Computed values

1. Ti6ZnBi [Pm-3], neutral antisite Bi on the Zn sublattice, 32-atom cell, from the pure elements: DFT-PBEsol formation energy -0.3 eV